compound  space group  theory  volume [Å³ per atom]
TiZrN  No. 31  PET-OMAD-S (machine-learned potential)  13.9